hexagonal GaAl₂As₃ in P6₃mc was studied in HSEsol, where its theoretical bandgap equals 1.81 eV.
Within r2SCAN, hexagonal ScUCo₃Ge in P6₃mc is found to have a theoretical bandgap of 0.00 eV.
Within AM05, a neutral aluminum antisite on the arsenic site (site 2 of 3) in monoclinic InAl₅N₃As₃ in Cm (36-atom cell, from the pure elements) (remark: doubtful: it includes the strain energy of another functional's geometry) is found to have a formation energy of 2.34 eV.
Within HSE06, the (001) surface of Zr8Au in I4/mmm (8.4 Å film) (remark: doubtful: it includes the strain energy of another functional's geometry) is found to have a surface energy σ of 1.47 J/m2.
six-layer hexagonal BaRuO₃ was studied in r2SCAN, where its density of electronic states g(E) within roughly 0.4 eV on either side of the Fermi level equals 0.645 states/eV per atom.
Within OFR2, a (001) film of ZrIr₄Sn₆ (about 10 Å thick (on the ordered crystal's own axes)) is found to have a density of electronic states g(E) within roughly 0.2 eV on either side of the Fermi level of 0.489 states/eV per atom.
A neutral strontium vacancy defect in rhombohedral NaSr₃TaO₆ in R3̄c (44-atom cell) was studied in BLYP, where its total magnetization of the cell equals 2 Bohr magnetons and its highest spin moment of any atom equals 0.347 Bohr magnetons.
tetragonal La₂Pt₄AgGa₃ in P4̄m2 was studied in LDA, where its density of electronic states g(E) within roughly 0.4 eV on either side of the Fermi level equals 0.532 states/eV per atom.